GGA-PBEsol run on CoSi2 (Fm-3m), added Ir atom, having taken the site of one Co, which it pushed off (remark: not checked against measurements) finished: formation energy relative to that of Ir's most stable site (extreme Co-rich limit, where a native defect costs no energy) = 0.07 eV, formation energy relative to that of Ir's most stable site (extreme Si-rich limit, where a native defect costs no energy) = 0.92 eV, formation energy relative to that of Ir's most stable site (chemical potentials midway between their two extremes) = 0.49 eV